r2SCAN-D4//ωB97X-D3(BJ) predicts that the MgCl + H⁻ channel of DEA to gaseous MgHCl (remark: not checked against measurements) has a thermochemical onset at 0 K of 2.13 eV.
r2SCAN-D4//ωB97X-D3(BJ) gives the gas-phase dissociative electron attachment e⁻ + i-C3F7CN → i-C3F7⁻ + CN (parent molecule: heptafluoroisobutyronitrile) (remark: not checked against measurements) a thermochemical onset at 0 K of 2.11 eV.
r2SCAN-D4//ωB97X-D3(BJ) predicts that the gas-phase dissociative electron attachment e⁻ + RhCp(C2Me2) → RhCp⁻ + MeC≡CMe (C2Me2: 2-butyne) (remark: not checked against measurements) has a thermochemical onset at 0 K of 2.11 eV.
CCSD(T)//ωB97X-D3(BJ) gives the gas-phase electron-impact dissociative ionization e + SnCl₂(OH₂) → SnCl(OH₂)⁺ + Cl + 2e (remark: not checked against measurements) a thermochemical onset at 0 K of 10.44 eV.